With r²SCAN, we obtain for a fluorine-for-oxygen substitution in rutile O2Ti (charge +1, atom: Ti with 5 O at 1.84 to 1.94 Å and 1 F at 2.11 Å, 2.1 Å from the defect) a ground-state q_Bader(Ti) of 2.33 e and a change in Ti Bader charge relative to the perfect crystal of -0.01 e.
Calculations on a pair of neutral Mg and Hf atoms in vacuum (energies in the center-of-mass system, collision at zero impact parameter, lowest state found) with scalar-relativistic CCSD(T) (remark: not checked against measurements) yield a distance of closest approach r_0 at E = 300 eV of 0.754 Å, a distance of closest approach r_0 at E = 1000 eV of 0.535 Å and a distance of closest approach r_0 at E = 3000 eV of 0.3692 Å.
Calculations on a (10-11) slab of Si2V (P6222, No. 180) (outer planes as cut: Si2/Si/VSi/V at depths of 0.0/0.6/1.1/1.7 Å) with r2SCAN+rVV10//rev-vdW-DF2 (remark: not checked against measurements) yield a specific surface energy (at mid-range chemical potentials) of 2.5 J m⁻².
With PBEsol on HSE06 geometries, we obtain for a pair made of a silicon antisite on the nitrogen site and a nitrogen-site vacancy in beta-N4Si3 (charge -1, spin 1/2, on the N site with 3 Si at a mean 1.74 Å and the N site with 3 Si at a mean 1.74 Å, about C1 symmetry, nucleus: Si with 2 N at 1.77 Å and 2 Si at 2.17 to 2.48 Å, 3.1 Å from the atom with the most spin) (remark: this charge is never the stable one; the isotropic part lacks core polarization) a ²⁹Si isotropic hyperfine coupling constant of -161 MHz and a ²⁹Si dipolar hyperfine coupling T (A∥ = a_iso + 2T) of -4.43 MHz.
Calculations on the gas-phase dissociative ionization e⁻ + Si(CH2tBu)Cl3 → SiCl3 + CH2tBu⁺ (rearranged) + 2 e⁻ with r2SCAN-D4//ωB97X-D3(BJ) (remark: not checked against measurements) yield a minimum energy thermochemically required for the reaction at 0 K of 9.96 eV.
With transition-state theory on r2SCAN+rVV10, we obtain for the reaction [C4H3S]* + Ru(EtCp)2 → EtCp* + [C4H3S]Ru(EtCp)* (Ru(EtCp)2 = bis(ethylcyclopentadienyl)ruthenium) at a full inhibitor layer of thiophene (bound by thiophene → C4H3S* + ½ H2; 3.9 per nm²), less one molecule per cell, on clean TiN(100) surface (1.78 nm² periodic slab, gas held at 10 Pa) (remark: not checked against measurements; from a constrained structure, not a true saddle; with estimated vibrations) a log10 of the frequency factor for reaction of the adsorbed molecule in s⁻¹ at 250 °C of 13.5 and a log10 of the rate constant from the adsorbed state in s⁻¹ at 250 °C of -22.8.
With r²SCAN, we obtain for an O atom (neighbours Ga at 2.05 Å (which has 6 O), In at 2.11 Å (6 O), In at 2.15 Å (3 O), In at 2.25 Å (5 O); 2.14 Å from the defect) at an O vacancy (charge 0; the missing O was bonded to 3 In and 1 Ga; nearest metals In at 1.7 Å, In at 2.2 Å, Ga at 2.2 Å, In at 2.3 Å and Ga at 3.5 Å) in amorphous-phase InGaZnO4 (remark: not checked against measurements; a learned potential made the glass; it may ionize in a larger cell; with the core hole its sign may differ) an initial-state O 1s core-level binding energy shift relative to the O average in the defect-free film of 0.07 eV and a defect-induced initial-state shift in the O 1s binding energy of the same atom of 0.64 eV.
With DLPNO-CCSD(T)/CBS//B3LYP-D4 plus ωB97M-V/SMD solvation, we obtain for the aqueous cleavage of the Si-N bond of SiF3-NHSiH3 (a cluster model of silicon nitride) by NH2O⁻ (3 further explicit waters, etchant at 1 mol/L, associative path) (remark: this method missed its lab check; no saddle was found, so a constrained structure stands in for it) a ΔG‡ of the Si-N bond-breaking transition state TS6 with respect to the separated reactants at 25 °C of -66.1 kJ/mol.
Calculations on the SH⁻ + Nb(SH)4 fragmentation channel in DEA to gaseous Nb(SH)5 with ωB97M-V//ωB97X-D3(BJ) (remark: not checked against measurements) yield a minimum energy thermochemically required for the reaction at 0 K of -0.42 eV.
With ωB97M-V/SMD//B3LYP-D4, we obtain for the oxidation by aqueous H2O2 of the Si–Si bond in silicon modeled as a SiH2(SiH3)–SiH3 cluster (explicit solvation by 3 extra waters, 1 molar etchant, oxidation in more than one elementary step) (remark: this method missed its lab check; the change with temperature is unreliable) a Δ‡G at 80 °C (greatest increase from the reactants or any preceding local minimum) of 145.4 kJ/mol and a log10 of the Eyring rate constant per bond (s⁻¹) at 80 °C and 1 M etchant of -8.6.
Calculations on W on Ti's site in Ti5Si3 (P63/mcm) (the lowest of the inequivalent sites) with PBEsol on r2SCAN geometries (remark: not checked against measurements) yield a defect formation energy of dissolved W, chemical potentials fixed by bulk W and bulk Ti of 0.49 eV.
Calculations on an O atom (bonded to 1 In, 1 Ga and 1 Zn at 1.83 to 2.12 Å) in non-crystalline In–Ga–Zn oxide with [In]:[Ga]:[Zn] = 1:3:6 (defect-free quenched configuration #2) with r²SCAN (remark: such values missed their lab check; a learned potential made the glass) yield a ¹⁷O quadrupole coupling C_Q (eQV_zz/h) of 4.06 MHz and an asymmetry parameter η of the electric field gradient tensor of 0.63.